transition-state theory on r²SCAN+rVV10 gives the reaction O-H* + Ru(acac)3 → O-Ru(acac)2* + Hacac (Ru(acac)3 = tris(acetylacetonato)ruthenium) on β-Si₃N₄(0001) with 6.0 × 10¹⁴ cm⁻² OH and 6.0 × 10¹⁴ cm⁻² NH (1.50 nm² cell, gas at 10 Pa) (remark: this method missed its lab check on sticking probabilities; a lower, reacted state exists; the saddle covers only part of the step; the slab has a lower form) a log10 of the site-normalised net rate (s⁻¹) at 150 °C, parallel reactions not considered of -5.6, a log10 of the site-normalised net rate (s⁻¹) at 250 °C, parallel reactions not considered of -5.3, a log10 of the site-normalised net rate (s⁻¹) at 350 °C, parallel reactions not considered of -5.1 and a log10 of the site-normalised net rate (s⁻¹) at 450 °C, parallel reactions not considered of -4.9. transition-state theory on optB88-vdW//r²SCAN+rVV10 gives the reaction C3H9Si* + H2O → C3H10OSi + H* at a full inhibitor layer of (dimethylamino)trimethylsilane (bound by SiMe3(NMe2) + H* → SiC3H9* + C2H7N; 2.5 per nm²) on amorphous HfO₂ with 6.7 OH/nm² (1.19 nm² cell, gas at 10 Pa) (remark: r2SCAN+rVV10 missed its lab check on layers' densities and losses; a higher saddle may lie on the way; one patch of a glass that a learned potential made; with estimated vibrations) a log10 of the site-normalised net rate (s⁻¹) at 150 °C, parallel reactions not considered of -9.7, a log10 of the site-normalised net rate (s⁻¹) at 250 °C, parallel reactions not considered of -7.8, a log10 of the site-normalised net rate (s⁻¹) at 350 °C, parallel reactions not considered of -6.4 and a log10 of the site-normalised net rate (s⁻¹) at 450 °C, parallel reactions not considered of -5.5. transition-state theory on r²SCAN+rVV10 gives the reaction [I]* + Ru(EtCp)2 → EtCp* + [I]Ru(EtCp) (Ru(EtCp)2 = bis(ethylcyclopentadienyl)ruthenium) at a full inhibitor layer of iodoethane (bound by EtI → C2H5* + I*; 2.7 per nm²), less one molecule per cell, on clean Cu(111) (1.48 nm² cell, gas at 10 Pa) (remark: not checked against measurements; an unconfirmed saddle; with estimated vibrations) a log10 of the site-normalised net rate (s⁻¹) at 150 °C, parallel reactions not considered of -27.2, a log10 of the site-normalised net rate (s⁻¹) at 250 °C, parallel reactions not considered of -21.5 and a log10 of the site-normalised net rate (s⁻¹) at 350 °C, parallel reactions not considered of -17.6. transition-state theory on rev-vdW-DF2//r²SCAN+rVV10 predicts that the reaction MoO2Cl2 → MoO2Cl* + Cl* at a full inhibitor layer of butylphosphonic acid (bound by BuPO3H2 → PC4H10O3* + ½ H2; 5.4 per nm²), less one molecule per cell, on clean W(110) (1.48 nm² cell, gas at 10 Pa) (remark: not checked against measurements; from a constrained structure, not a true saddle; other bonds change too; the adsorbed precursor is ionized, so this holds only at about one per cell; the inhibitors move aside, over an unknown barrier; the reference layer relaxed to a lower form; the top may be a constrained point on the way into the layer; with estimated vibrations) has a log10 of the site-normalised net rate (s⁻¹) at 250 °C, parallel reactions not considered of 0.1, a log10 of the site-normalised net rate (s⁻¹) at 400 °C, parallel reactions not considered of -0.1 and a log10 of the site-normalised net rate (s⁻¹) at 550 °C, parallel reactions not considered of -1.6. transition-state theory on rev-vdW-DF2//r²SCAN+rVV10 gives the reaction [C5H6O2]H* + Ti(NMe2)4 → [C5H6O2]Ti(NMe2)3* + HNMe2 (Ti(NMe2)4 = tetrakis(dimethylamido)titanium) at a full inhibitor layer of acetylacetone (enol) (bound by Hacac → C5H7O2* + ½ H2; 2.5 per nm²) on clean Ru(0001) (1.57 nm² cell, gas at 10 Pa) (remark: not checked against measurements; with estimated vibrations) a log10 of the site-normalised net rate (s⁻¹) at 150 °C, parallel reactions not considered of -3.9, a log10 of the site-normalised net rate (s⁻¹) at 250 °C, parallel reactions not considered of -4.4 and a log10 of the site-normalised net rate (s⁻¹) at 350 °C, parallel reactions not considered of -4.8. transition-state theory on ωB97M-V//r²SCAN+rVV10 predicts that the reaction O-[C3H9Si]* + MoO2Cl2 → O-MoOCl2(O[C3H9Si])* at a full inhibitor layer of (dimethylamino)trimethylsilane (bound by SiMe3(NMe2) + H* → SiC3H9* + C2H7N; 2.7 per nm²) on amorphous MoO₃, OH coverage 4.1 nm⁻² (native MoOx model) (1.46 nm² cell, gas at 10 Pa) (remark: not checked against measurements; from a constrained structure, not a true saddle; one patch of a glass that a learned potential made; the product can fall back, so it assumes a further step that takes 1 s; with estimated vibrations) has a log10 of the site-normalised net rate (s⁻¹) at 250 °C, parallel reactions not considered of -11.4, a log10 of the site-normalised net rate (s⁻¹) at 400 °C, parallel reactions not considered of -12.0 and a log10 of the site-normalised net rate (s⁻¹) at 550 °C, parallel reactions not considered of -12.4. transition-state theory on ωB97M-V//r²SCAN+rVV10 predicts that the reaction O-[C4H12NSi]* + Ta(NMe2)5 → O-Ta(NMe2)4* + [C4H12NSi]NMe2 (Ta(NMe2)5 = pentakis(dimethylamido)tantalum) at a full inhibitor layer of bis(dimethylamino)dimethylsilane (bound by SiMe2(NMe2)2 + H* → SiC4H12N* + C2H7N; 2.1 per nm²) on amorphous SiO₂ with 4.1 OH/nm² (1.45 nm² cell, gas at 10 Pa) (remark: not checked against measurements; a higher saddle may lie on the way; an unconfirmed saddle; one patch of a glass that a learned potential made; the slab has a lower form; with estimated vibrations) has a log10 of the site-normalised net rate (s⁻¹) at 150 °C, parallel reactions not considered of -34.9, a log10 of the site-normalised net rate (s⁻¹) at 250 °C, parallel reactions not considered of -29.4 and a log10 of the site-normalised net rate (s⁻¹) at 350 °C, parallel reactions not considered of -25.6. transition-state theory on rev-vdW-DF2//r²SCAN+rVV10 gives the reaction [C4H4N]* + MoCl5 → Cl* + [C4H4N]MoCl4 at a full inhibitor layer of pyrrole (bound by pyrrole + OH* → C4H4N* + H2O; 2.7 per nm²) on amorphous Al₂O₃ with 7.2 OH/nm² (1.11 nm² cell, gas at 10 Pa) (remark: not checked against measurements; from a constrained structure, not a true saddle; one patch of a glass that a learned potential made; the slab has a lower form; with estimated vibrations) a log10 of the site-normalised net rate (s⁻¹) at 250 °C, parallel reactions not considered of -7.5, a log10 of the site-normalised net rate (s⁻¹) at 400 °C, parallel reactions not considered of -6.4 and a log10 of the site-normalised net rate (s⁻¹) at 550 °C, parallel reactions not considered of -5.6. transition-state theory on r²SCAN+rVV10 predicts that the reaction Ru(EtCp)2 → C14H17Ru* + H* (by C-H scission, on the surface's metal atoms; Ru(EtCp)2 = bis(ethylcyclopentadienyl)ruthenium) at a full inhibitor layer of hexamethyldisilazane (bound by SiMe3(NHSiMe3) → Si2C6H18N* + ½ H2; 1.7 per nm²), less one molecule per cell, on clean (100)-oriented TiN surface (1.78 nm² cell, gas at 10 Pa) (remark: not checked against measurements; assumes that the H is carried off; from a constrained structure, not a true saddle; its electronic state is in doubt; other bonds change too; with estimated vibrations) has a log10 of the site-normalised net rate (s⁻¹) at 150 °C, parallel reactions not considered of 2.5, a log10 of the site-normalised net rate (s⁻¹) at 250 °C, parallel reactions not considered of 2.3 and a log10 of the site-normalised net rate (s⁻¹) at 350 °C, parallel reactions not considered of 1.8. transition-state theory on r²SCAN+rVV10 predicts that the reaction [C6H5N]H* + MoCl5 → [C6H5N]MoCl4* + HCl at a full inhibitor layer of aniline (bound by aniline → C6H6N* + ½ H2; 2.6 per nm²) on clean Mo(110) (1.54 nm² cell, gas at 10 Pa) (remark: not checked against measurements; each molecule is taken to wait as the bound ion; the adsorbed precursor is ionized, so this holds only at about one per cell; with estimated vibrations) has a log10 of the site-normalised net rate (s⁻¹) at 250 °C, parallel reactions not considered of -5.0, a log10 of the site-normalised net rate (s⁻¹) at 400 °C, parallel reactions not considered of -1.2 and a log10 of the site-normalised net rate (s⁻¹) at 550 °C, parallel reactions not considered of 1.1. transition-state theory on HSE06-D3(BJ)//r²SCAN+rVV10 gives the reaction O-H* + MoCp2H2 → O-MoH(C5H5)2* + H2 (MoCp2H2 = bis(cyclopentadienyl)dihydridomolybdenum) on amorphous TiO₂ with 4.1 OH/nm² (1.46 nm² cell, gas at 10 Pa) (remark: r2SCAN+rVV10 missed its lab check on sticking probabilities; its electronic state is in doubt; one patch of a glass that a learned potential made) a log10 of the site-normalised net rate (s⁻¹) at 150 °C, parallel reactions not considered of -3.5, a log10 of the site-normalised net rate (s⁻¹) at 250 °C, parallel reactions not considered of -0.2, a log10 of the site-normalised net rate (s⁻¹) at 350 °C, parallel reactions not considered of 0.8 and a log10 of the site-normalised net rate (s⁻¹) at 450 °C, parallel reactions not considered of 0.8. transition-state theory on HSE06-D3(BJ)//r²SCAN+rVV10 gives the reaction O-H* + Mo(cht)(CO)3 → O-Mo(CO)3(cht·H)* (Mo(cht)(CO)3 = tricarbonyl(cycloheptatriene)molybdenum) on Cu₂O(100) with 5.6 bridging OH/nm² (model of native copper oxide) (1.43 nm² cell, gas at 10 Pa) (remark: r2SCAN+rVV10 missed its lab check on sticking probabilities; a higher saddle may lie on the way; the product can fall back, so it assumes a further step that takes 1 s; with estimated vibrations) a log10 of the site-normalised net rate (s⁻¹) at 150 °C, parallel reactions not considered of -9.7, a log10 of the site-normalised net rate (s⁻¹) at 250 °C, parallel reactions not considered of -10.8, a log10 of the site-normalised net rate (s⁻¹) at 350 °C, parallel reactions not considered of -11.5 and a log10 of the site-normalised net rate (s⁻¹) at 450 °C, parallel reactions not considered of -12.0.